Calculated properties

Si_C near the nitrided SiO₂/4H-SiC(11-20) interface, at a depth of 6.8 Å in the 4H-SiC from interface 2, site bound to 4 Si by TASK (remark: one site in one model; one charge is only metastable; the same calculation in HSE06 missed its lab check) -> +2/+1 CTL referenced to the 4H-SiC VBM -0.35 eV
iridium oxide (IrO₂) (#136), Ta solute, Δμ_i ≤ 0 and vacancy E_f ≥ 0 as the only bounds on the rich limits, no limits from other compounds by PBEsol on r²SCAN geometries (remark: the same calculation in r2SCAN missed its lab check; this route is in doubt) -> Ir-rich equilibrium activation enthalpy of diffusion via V_Ir, with its most stable site as the zero of energy 7.34 eV, O-rich equilibrium activation enthalpy of diffusion via V_Ir, with its most stable site as the zero of energy 4.68 eV
diamond cubic Si (Fd-3m), Mn on Si's site, charge +1, 2 unpaired electrons, no free-carrier scattering, 1e20 defects/cm³ by HSE06 (partly with r²SCAN force constants) + T-matrix and Boltzmann transport (remark: the same calculation in r2SCAN missed its lab check on dopants that give free carriers; leaves out scattering by the defect's spin or reorientation; from a small supercell, whose images affect the defect strongly) -> average inverse phonon lifetime due to defects at 1 THz 0.29 ns⁻¹, average inverse phonon lifetime due to defects at 1.5 THz 1.9 ns⁻¹, average inverse phonon lifetime due to defects at 2 THz 13 ns⁻¹, average inverse phonon lifetime due to defects at 3 THz 120 ns⁻¹, average inverse phonon lifetime due to defects at 4 THz 120 ns⁻¹, average inverse phonon lifetime due to defects at 6 THz 120 ns⁻¹
a-Ga-Zn-O (cation ratio Ga:Zn = 1:1), O atom (bonded to 2 Ga and 1 Zn; to 2 Ga and 2 Zn without the defect; 3.06 Å from the defect) at an O vacancy holding one H (charge +1; as H on metal; the missing O was bonded to 2 Ga and 1 Zn; nearest metals Ga at 1.6 Å, Ga at 2.0 Å, Zn at 2.5 Å, Zn at 3.1 Å and Zn at 3.3 Å) by r2SCAN meta-GGA (remark: such values missed their lab check; a learned potential made the glass) -> ¹⁷O quadrupolar coupling constant C_Q 5.24 MHz, EFG tensor asymmetry 0.42
wurtzite GaN with Mg on 16.7% of the cation sites and Si on 16.7% of the cation sites, (0001) film at -2% biaxial strain, one quasi-random Ga32Mg8Si8N48 cell, uniform polarization reversal through the layered hexagonal structure by HSE06 on r²SCAN+rVV10 geometries -> calculated electronic band gap (at the transition state) 2.9 eV
amorphous Ta₂O₅ with 4.7 OH groups/nm², C atom (in C2H5Al; bonded to 3 H and C) of the adsorbed product of the step O-H* + O-AlEt2* → (O)2AlEt* + C2H6 (earlier: AlEt3 monomer binds at O-H and loses Et as C2H6), coverage 0.79 × 10¹⁴ cm⁻² by r²SCAN on r²SCAN+rVV10 geometries (remark: one small patch, and a learned potential made the glass; the surface is metastable, as it has a lower form; the product may have lower forms) -> Bader effective charge of carbon in the ground state -0.03 e, Bader charge of C with the core hole (hole charge included) -1.09 e, Bader electrons gained by the adsorbate upon core-hole creation (overestimates the charge transfer) 0.09
tungsten mononitride (WN) (#221), Cl in an interstitial position, ground-state site, kick-out geometry with Cl on the N site, Cl neighbors: 4 W and 8 N, matrix N shifted off-lattice by r2SCAN meta-GGA (remark: rough, from a coarse k-mesh) -> relaxation volume ΔV_rel 15.0 Å3
OH-terminated m-HfO₂(001) (7.6 bridging OH nm⁻²), surface O atom (bonded to 2 Hf; accepting an H bond from N; 0.8 Å below the adsorbate-free surface's top heavy atom) beside reacted HfCp(NMe2)3 (turned into C11H24HfN3 (with H from the slab, on Hf and O)), coverage 0.95 × 10¹⁴ cm⁻² by PBEsol ΔSCF on r²SCAN+rVV10 geometries (remark: its lab check passed, but had no case like this; other products may be lower) -> binding energy E_b of the oxygen 1s level with respect to the vacuum level of the surface without adsorbates (calibrated to one measured line) 534.58 eV, O 1s BE shift from the substrate signal -0.82 eV
aluminum antimonide (AlSb) (#216), Al recoil, 15.7 eV PKA bonded to 4 Sb, 144-atom supercell, 0 K, recoil along [1 1 0.17], 28° from the direction to a bonded neighbor, impact parameter 0.5 Å relative to the Al atom 4.3 Å ahead, single trajectory by PBEsol on r²SCAN geometries (remark: not checked against measurements) -> maximum potential energy along the trajectory relative to the perfect crystal 11.30 eV
amorphous InGaZnO_x (In/Ga/Zn molar ratio 4/1/1), O atom (bonded to 4 In; 3.44 Å from the defect) at an O vacancy (charge 0; the missing O was bonded to 3 In and 2 Zn; nearest metals In at 1.5 Å, In at 2.3 Å, In at 2.4 Å, Zn at 2.4 Å and Zn at 2.5 Å) by LAK on r²SCAN geometries (remark: such values missed their lab check; a learned potential made the glass) -> ¹⁷O quadrupolar coupling constant C_Q 2.22 MHz
iridium monosilicide (IrSi) (#62), Be diffusion by exchange with a vacancy, Si sublattice, paired with V_Si, lattice parameters b < a < c by optB86b-vdW on r²SCAN geometries (remark: not checked against measurements; activation energies built on it missed their lab check) -> activation energy for migration in the [010] direction 0.81 eV, upper-bound activation energy for migration in three dimensions 1.45 eV, highest transition-state energy among the impurity hops, referenced to the ground-state impurity–vacancy complex 0.75 eV
Ru + Sb system (two neutral atoms in free space), lowest state found, impact parameter b = 0, vs. E_cm by scalar-relativistic CCSD(T) (remark: not checked against measurements) -> distance of closest approach at 30 eV 1.488 Å, distance of closest approach at 100 eV 1.221 Å